DFT results

We ran r²SCAN shifted to the HSE06 gap on HoTm2YN4 [#10] (remark: 4f levels left out) and found that its computed E_onset − E_g is 0.41 eV, its optical absorption edge at 10 μm⁻¹ (direct transitions only) is 1.55 eV, its absorption coefficient at 589 nm from direct transitions is 19 per μm and its ideal solar cell efficiency η (thickness L = 0.5 μm, direct absorption) is 21.3 %.
When LiCe2N3 [#71] is calculated with r²SCAN shifted to the HSE06 gap, the computed E_onset − E_g is 0.54 eV, the optical absorption edge at 10 μm⁻¹ (direct transitions only) is 2.73 eV, the absorption coefficient at 589 nm from direct transitions is 0.00 per μm and the ideal solar cell efficiency η (thickness L = 0.5 μm, direct absorption) is 9.5 %.
We ran r²SCAN+rVV10 shifted to the HSE06 gap on aluminum monoselenide (AlSe) [#194] and found that its computed E_onset − E_g is 1.18 eV, its optical absorption edge at 10 μm⁻¹ (direct transitions only) is 3.35 eV, its absorption coefficient at 589 nm from direct transitions is 0.00 per μm and its ideal solar cell efficiency η (thickness L = 0.5 μm, direct absorption) is 2.6 %.
We ran r²SCAN shifted to the HSE06 gap on LiVSeS [#164] and found that its computed E_onset − E_g is 0.17 eV, its optical absorption edge at 10 μm⁻¹ (direct transitions only) is 1.58 eV and its ideal solar cell efficiency η (thickness L = 0.5 μm, direct absorption) is 26.8 %.
We ran r²SCAN shifted to the HSE06 gap on ThH2Se [Pmmn] and found that its computed E_onset − E_g is 0.90 eV, its optical absorption edge at 10 μm⁻¹ (direct transitions only) is 3.27 eV, its absorption coefficient at 589 nm from direct transitions is 0.00 per μm and its ideal solar cell efficiency η (thickness L = 0.5 μm, direct absorption) is 5.1 %.
We ran r²SCAN shifted to the HSE06 gap on Ag2CuTaS4 [#31] and found that its computed E_onset − E_g is 0.37 eV, its optical absorption edge at 10 μm⁻¹ (direct transitions only) is 2.64 eV, its absorption coefficient at 589 nm from direct transitions is 0.00 per μm and its ideal solar cell efficiency η (thickness L = 0.5 μm, direct absorption) is 10.0 %.
We ran r²SCAN shifted to the HSE06 gap with spin–orbit coupling on RbPbAs [#186] and found that its computed E_onset − E_g is 0.08 eV, its optical absorption edge at 10 μm⁻¹ (direct transitions only) is 1.51 eV, its absorption coefficient at 589 nm from direct transitions is 25 per μm and its ideal solar cell efficiency η (thickness L = 0.5 μm, direct absorption) is 11.2 %.
We ran r²SCAN shifted to the HSE06 gap on SrRuOsO6 [#149] and found that its computed E_onset − E_g is 0.41 eV, its optical absorption edge at 10 μm⁻¹ (direct transitions only) is 1.83 eV and its ideal solar cell efficiency η (thickness L = 0.5 μm, direct absorption) is 22.8 %.